* Ba4Cl5F3 (No. 6): SevenNet-0 (machine-learned potential) (remark: doubtful: the cell and its end members may not have kept one structure) energy of mixing from BaF2 and BaCl2 in the Pnma structure 13.31 meV/atom